{"formula": "Cu3AgAl4O8", "sg": "R-3m", "xc": "GGA-PBEsol", "remark": "doubtful", "directionally averaged hole effective mass (harmonic mean) [m0]": 1.023}